DFT results

Calculations on neutral platinum on the molybdenum site (site 3 of 5) in orthorhombic Pt2Ir4Mo5W [Pmm2, orthorhombic] (48-atom simulation cell) with DFT-r2SCAN yield a mean radial displacement of the defect's first coordination shell (positive outward) of 0.002 Å and a maximum atomic displacement in the host lattice of 0.034 Å.

With DFT-HSE06, we obtain for trigonal NbTa2Cr3C6 [P3m1, trigonal] a maximum site-projected spin moment of 2.333 μ_B.

With DFT-HSE06, we obtain for the (100) surface plane of tetragonal GaIn3P4 [I-42m, tetragonal] (14.4 Å thick) an IP of 5.7 eV.

Calculations on oxygen on the nitrogen site (site 2 of 4) in rhombohedral TiHf6N7 [R-3m, rhombohedral] (with 14.3% oxygen) with DFT-r2SCAN yield a density of states N(E) averaged over approximately E_F ± 0.4 eV of 0.332 states/eV per atom.

With DFT-r2SCAN, we obtain for tetragonal AlNiNO [P4/nmm, tetragonal] a heat of formation of -1.3 eV/atom.

With DFT-HSE06, we obtain for Cr2O3 [Immm] (remark: not the ground state) a maximum site-projected spin moment of 2.880 μ_B. In the lab, Cr2O3 (corundum, R-3c) shows an ordered moment of 2.76 μB (for Cr, extrapolated to 0 K).

Calculations on the (11-20) surface plane of rhombohedral AgAsO3 [R-3, rhombohedral] (9.8 Å thick) with DFT-HSE06 yield an electron affinity χ of 4.8 eV.

Calculations on germanium on the phosphorus site in monoclinic Al2PAs [C2/m, monoclinic] (1 out of 12) with DFT-r2SCAN yield a unit-cell edge length a of 13.23 Å, a b lattice parameter of 3.690 Å, a unit-cell parameter c of 6.397 Å, a mean dopant-site bond length (CN = 6) of 2.610 Å and an atomic volume change ΔΩ/Ω_0 of 0.715 %.

Calculations on iron on the bismuth site in cubic Bi3ScBa4O12 [Im-3m, cubic] (1 out of 6) with DFT-r2SCAN yield a density of states N(E) averaged over approximately E_F ± 0.4 eV of 0.088 states/eV per atom, a spin polarisation of the electronic states near the Fermi level of -20.26 %, a total magnetic moment per cell of 4.598 μ_B and a maximum site-projected spin moment of 3.905 μ_B.

With PET-OMat-S (machine-learned potential), we obtain for neutral platinum on the silver site in monoclinic AgPt2Se4 [P2/m, monoclinic] (28 atoms per supercell, pure elements as reference) a formation energy E_f of 0.5 eV.

Calculations on a neutral S vacancy (site 3 of 4) in ZrMoS4 [P-3m1] (48-atom cell) with GFN1-xTB (tight binding) (remark: doubtful: it relaxed to a cell whose proportions differ from the given one's by over 8%) yield a density of states N(E) averaged over approximately E_F ± 0.4 eV of 0.327 states/eV per atom.

With DFT-HSE06, we obtain for orthorhombic TiSi4C5 [Imm2, orthorhombic] a unit-cell edge length a of 3.110 Å, a b lattice parameter of 15.74 Å and a unit-cell parameter c of 4.416 Å.

With PET-OMat-S+D3(BJ) (machine-learned potential), we obtain for a 2D sheet of orthorhombic ZrSSe [Pmn2_1, orthorhombic] (1L) a cleavage energy E_cl of 0.4 J m⁻².

Calculations on the (11-20) surface plane of trigonal InNbHfC [P-3m1, trigonal] (8.1 Å thick) with DFT-PBEsol yield a density of states N(E) averaged over approximately E_F ± 0.2 eV of 0.667 states/eV per atom.

Calculations on the (11-20) surface plane of trigonal Ni2Co3Fe [P3m1, trigonal] (3.7 Å thick) with DFT-r2SCAN yield a density of states N(E) averaged over approximately E_F ± 0.2 eV of 0.781 states/eV per atom, a spin polarisation of the electronic states near the Fermi level of -65.48 % and a maximum site-projected spin moment of 3.215 μ_B.

Calculations on phosphorus on the tellurium site (5-fold site) in orthorhombic PtNa2Te2 [Cmc2_1, orthorhombic] (1 out of 12) with DFT-r2SCAN yield a unit-cell edge length a of 3.917 Å, a b lattice parameter of 11.40 Å, a unit-cell parameter c of 12.13 Å, a mean dopant-site bond length (CN = 2) of 2.313 Å and an atomic volume change ΔΩ/Ω_0 of -1.398 %.

With DFT-HSE06, we obtain for antimony on the zinc site in monoclinic WZnCd2O6 [P2_1/c, monoclinic] (1 out of 4) (remark: doubtful) a theoretical maximum gap around the Fermi energy of 1.270 eV.

Calculations on a neutral selenium-site vacancy (6-fold site) in a sheet of Bi2SSe2 (35-atom simulation cell) with HISS yield a theoretical maximum gap around the Fermi energy of 1.031 eV and a theoretical energy gap between occupied and unoccupied states of 1.031 eV.

With DFT-PBEsol, we obtain for tetragonal Ga2In2Ca4PN3 [I4mm, tetragonal] an excess enthalpy over a mechanical mixture of P4mm Ca2InGaN2 and P4mm Ca2InGaP2 of 68.02 meV/atom.

Calculations on the (100) surface plane of tetragonal Rh2ScSi [I4/mmm, tetragonal] (8.2 Å thick) with DFT-r2SCAN yield a mean distance to the closest neighbouring atom of 2.562 Å, a z_max − z_min of the slab's atomic positions of 6.839 Å and a min. internuclear distance of 2.525 Å.

Calculations on nickel on the rhodium site in cubic RhIrHfSc [F-43m, cubic] (1 out of 8) with SOGGA (remark: doubtful: it includes the strain energy of another functional's geometry) yield a ΔE_sub of 0.8 eV.

With PET-OMat-S (machine-learned potential), we obtain for hexagonal PtTi6Ge2 [P-62m, hexagonal] a G_Hill of 54.66 GPa, a Young's modulus E in the Hill approximation of 144.5 GPa, a c11 of 220.9 GPa, a c12 of 98.17 GPa, a c13 of 113.0 GPa and a c33 of 149.2 GPa.

With DFT-PBEsol, we obtain for rhombohedral Al2IrLa [R3m, rhombohedral] a c13 of 53.63 GPa, a c33 of 110.9 GPa, a c44 of 28.74 GPa, a ν_H of 0.318, a polycrystalline longitudinal sound velocity of 4.368 km/s and a polycrystalline transverse sound velocity of 2.256 km/s.

Calculations on trigonal RuI3 [P-31m, trigonal] with DFT-PBEsol yield a density of states N(E) averaged over approximately E_F ± 0.4 eV of 1.023 states/eV per atom, a spin polarisation of the electronic states near the Fermi level of -3.82 % and a maximum site-projected spin moment of 0.079 μ_B.